Calculated properties

SrV₄O₁₀ (P1̄, #2), Na_V defect (site 2 of 4), 1 in 8
functional: SCAN+rVV10
net μ_spin per cell: 2 Bohr magnetons
maximum local spin moment: 0.742 Bohr magnetons

Na₃Ba₃PBi₂ (P6̄2m, #189), (101̄0) slab, 7.2 Å film
functional: GW (G0W0 from r2SCAN)
calculated lowest direct bandgap: 1.023 eV

Cu9Zn2Ge (P4/mmm)
functional: r2SCAN
remark: doubtful: the cell may not be fully relaxed
unit-cell parameter a: 3.707 Å
lattice parameter c: 10.53 Å

PtAg₅ (P6̄m2, #187), Au_Ag defect (site 2 of 3), 1 in 20
functional: PBEsol
substitution energy: -0.16 eV

YWN₂ (Pnma, #62), (001) slab, 5.2 Å film
functional: r2SCAN+D3(BJ)-ATM
remark: doubtful: it includes the strain energy of another functional's geometry
specific surface energy: 2.85 J m-2

Ag2CuSbSe4 (I-42m)
functional: BEEF-vdW
density of states within about 0.4 eV of the Fermi energy: 0.429 states/eV per atom

V₅W₃ (Cmmm, #65)
functional: r2SCAN+SOC
V/N: 14.2 Å³/atom

Ag3AsS3 (R3c)
functional: LDA
harmonic mean of the directional hole effective masses: 0.558 m0

TiSnS₄ (P2₁/c, #14), (001) slab, 6.1 Å film
functional: LDA
remark: doubtful: the cells may differ in a second way, such as a distortion that only some of them made, so their differences needn't come from the stated change
VBM depth below vacuum: 5.41 eV

Mg2SiO4 (P-3m1), Be substituting for Si, 1 in 6
functional: PBEsol+U
net μ_spin per cell: 1.999 Bohr magnetons
maximum local spin moment: 0.414 Bohr magnetons

Ti₃VC₃ (Cmcm, #63), Tiᵢ⁰ defect, 28-atom cell, from the pure elements
functional: optB88-vdW
remark: doubtful: it includes the strain energy of another functional's geometry
ΔE_f: 2.30 eV

wolfram (W) (Pm3̄n, #223), Co_W defect (14-fold site), 1 in 32
functional: PBEsol
unit-cell parameter a: 5.017 Å
average distance from the dopant site to its 14 nearest neighbors: 2.897 Å
relative change in volume per atom: -0.911 %